Simulation summary

r2SCAN with HSE06 band edges run on hexagonal BaGaBO₃F₂ (space group P6₃/m) (remark: only lower bounds) finished: p-type pinning level above the valence band edge = 1.97 eV, EC − EF at the n-type dopability limit = 1.43 eV
r2SCAN with HSE06 band edges run on tetragonal SnBeAg₂S₄ (space group I-4) finished: p-type pinning level above the valence band edge = 0.25 eV, EC − EF at the n-type dopability limit = 0.40 eV
r2SCAN with HSE06 band edges run on Cu2HgSiTeS3 (space group Cm) finished: p-type pinning level above the valence band edge = -0.02 eV, EC − EF at the n-type dopability limit = 0.57 eV
r2SCAN+rVV10 with HSE06 band edges run on BaCaMgAsP (space group Cmc21) finished: p-type pinning level above the valence band edge = -0.28 eV, EC − EF at the n-type dopability limit = -0.66 eV
r2SCAN with HSE06 band edges run on tetragonal Al₂ZnGeN₄ (space group I-42m) finished: p-type pinning level above the valence band edge = 2.06 eV, EC − EF at the n-type dopability limit = 1.15 eV
r2SCAN with HSE06 band edges run on tetragonal ZrMgN₂ (space group I4₁/amd) finished: p-type pinning level above the valence band edge = 1.23 eV, EC − EF at the n-type dopability limit = -0.59 eV
r2SCAN with HSE06 band edges run on γ-B finished: p-type pinning level above the valence band edge = -0.32 eV
r2SCAN with HSE06 band edges run on triclinic Bi₇Ba₁₀Sb₃O₃₀ (space group P-1) (remark: only lower bounds) finished: p-type pinning level above the valence band edge = 0.11 eV, EC − EF at the n-type dopability limit = 0.39 eV
r2SCAN+rVV10 with HSE06 band edges run on triclinic AgP₁₅ (space group P-1) finished: p-type pinning level above the valence band edge = -0.06 eV, EC − EF at the n-type dopability limit = 0.38 eV
r2SCAN with HSE06 band edges run on triclinic ordered Ge₀.₁₈₇₅Si₀.₈₁₂₅ (space group P1) finished: p-type pinning level above the valence band edge = -1.40 eV, EC − EF at the n-type dopability limit = -1.15 eV
r2SCAN with HSE06 band edges run on tetragonal NaBH₄ (space group P4₂/nmc) (remark: only lower bounds) finished: p-type pinning level above the valence band edge = 4.71 eV, EC − EF at the n-type dopability limit = 1.44 eV
r2SCAN with HSE06 band edges run on CdGaON (space group Pca21) finished: p-type pinning level above the valence band edge = 1.79 eV, EC − EF at the n-type dopability limit = -1.24 eV
r2SCAN+rVV10 with HSE06 band edges run on tetragonal ordered Cd₀.₂₅Zn₀.₇₅Se (space group P-4m2) finished: p-type pinning level above the valence band edge = -0.42 eV, EC − EF at the n-type dopability limit = -0.19 eV
r2SCAN with HSE06 band edges run on defect chalcopyrite Ga₂ZnS₄ finished: p-type pinning level above the valence band edge = 1.15 eV, EC − EF at the n-type dopability limit = 0.76 eV
r2SCAN with HSE06 band edges run on AgInS2 (space group R-3m) finished: p-type pinning level above the valence band edge = 0.37 eV, EC − EF at the n-type dopability limit = 0.02 eV
r2SCAN with HSE06 band edges run on orthorhombic CsOH·2H₂O (space group Pca2₁) (remark: only lower bounds) finished: p-type pinning level above the valence band edge = 2.49 eV, EC − EF at the n-type dopability limit = 2.31 eV
r2SCAN+rVV10 with HSE06 band edges run on tetragonal BiOCl finished: p-type pinning level above the valence band edge = 0.83 eV, EC − EF at the n-type dopability limit = 0.21 eV
r2SCAN with HSE06 band edges run on Li8Nb2O9 (space group P-1) finished: p-type pinning level above the valence band edge = 1.19 eV
r2SCAN with HSE06 band edges run on HgZnS2 (space group P-4m2) finished: p-type pinning level above the valence band edge = -0.05 eV, EC − EF at the n-type dopability limit = -0.22 eV
r2SCAN+rVV10 with HSE06 band edges run on chalcostibite CuSbS₂ finished: p-type pinning level above the valence band edge = -0.16 eV, EC − EF at the n-type dopability limit = 0.63 eV
r2SCAN with HSE06 band edges run on stannite-type SnZnAg₂S₄ finished: p-type pinning level above the valence band edge = 0.07 eV, EC − EF at the n-type dopability limit = 0.24 eV
r2SCAN with HSE06 band edges run on huntite CaMg₃C₄O₁₂ (remark: only lower bounds) finished: p-type pinning level above the valence band edge = 0.58 eV, EC − EF at the n-type dopability limit = 2.38 eV
r2SCAN+rVV10 with HSE06 band edges run on cubic Cs₂GeCl₆ (space group Fm-3m) (remark: only lower bounds) finished: p-type pinning level above the valence band edge = 0.69 eV, EC − EF at the n-type dopability limit = -0.57 eV
r2SCAN+rVV10 with HSE06 band edges run on hexagonal GaZnLa₃Se₇ (space group P6₃) finished: p-type pinning level above the valence band edge = 0.31 eV, EC − EF at the n-type dopability limit = 1.06 eV
r2SCAN+rVV10 with HSE06 band edges run on monoclinic SbAs₃Se₆ (space group P2₁/m) finished: p-type pinning level above the valence band edge = 0.03 eV, EC − EF at the n-type dopability limit = 0.33 eV
r2SCAN with HSE06 band edges run on tetragonal Ga₂CuAgSe₄ (space group I-4) (remark: only lower bounds) finished: p-type pinning level above the valence band edge = -0.15 eV, EC − EF at the n-type dopability limit = 0.46 eV
r2SCAN with HSE06 band edges run on normal spinel Mg2TiO4 (space group Fd-3m) (remark: only lower bounds) finished: p-type pinning level above the valence band edge = 1.95 eV, EC − EF at the n-type dopability limit = 0.54 eV
r2SCAN with HSE06 band edges run on triclinic Bi₃SbO₇ (space group P-1) finished: p-type pinning level above the valence band edge = 0.93 eV
r2SCAN with HSE06 band edges run on hexagonal Ga₂CuAgO₄ (space group P-6m2) (remark: only lower bounds) finished: p-type pinning level above the valence band edge = -0.78 eV
r2SCAN with HSE06 band edges run on orthorhombic Ta₂MgO₆ (space group Pbcn) finished: p-type pinning level above the valence band edge = 2.13 eV
r2SCAN+rVV10 with HSE06 band edges run on monoclinic GaBiTe (space group Cm) finished: p-type pinning level above the valence band edge = -0.05 eV
r2SCAN+rVV10 with HSE06 band edges run on hexagonal CaAs (space group P-62m) finished: p-type pinning level above the valence band edge = -0.85 eV, EC − EF at the n-type dopability limit = -0.35 eV